r2SCAN molecular dynamics predicts that the recoil ejection of RuO from the surface of initially bare Ru(10-10), then modified (added O: 13.1 per nm²) (kick along the outward normal to the group RuO as a whole with ligands that it shared with its neighbours, which has 8 Ru-Ru, 2 Ru-O and 2 O-Ru bonds to the surface and whose Ru lies 1.59 Å below the highest atom, 0.92 nm² cell at 0 K, one trajectory after a recoil of 10.74 eV) has a maximum atomic displacement in the slab as the RuO clears the surface of 0.68 Å.
r2SCAN molecular dynamics gives the recoil ejection of HF from the surface of germanium (100) (clean p(2×2) asymmetric-dimer starting surface, HF uptake 6.3 nm⁻²) (single trajectory, 1.415 eV kick to the whole HF along the outward normal, not covalently bound, F topmost, 1.28 nm² surface cell at 0 K) (remark: may be off, as the trajectory didn't conserve energy well) a maximum atomic displacement in the slab as the HF clears the surface of 1.60 Å.
r2SCAN molecular dynamics predicts that the recoil ejection of WF from the surface of tungsten (110) (clean starting surface, added fluorine coverage 7.1 nm⁻²) (WF with its shared ligands kicked outward normal to the surface, its W bonded to 10 surface W and 1 surface F atoms, its F atoms making 1 bonds to surface W, W 1.55 Å under the uppermost atom, 0.85 nm², 0 K, one run at 11.99 eV recoil) has a maximum atomic displacement in the slab as the WF clears the surface of 1.17 Å.